| formula | symmetry | case | theory | longitudinal speed of sound in a polycrystal [km/s] | transverse speed of sound in a polycrystal [km/s] | elastic Debye temperature [K] |
|---|---|---|---|---|---|---|
| ThRh3 | Pm-3m | - | SevenNet-0 (machine-learned potential) | 4.169 | 1.767 | 228.0 |
| PbSrTi₂O₆ | Fm-3m, No. 225 | lattice parameters set to BaSrTi₂O₆ values | SevenNet-0 (machine-learned potential) | 6.479 | 3.688 | 522.9 |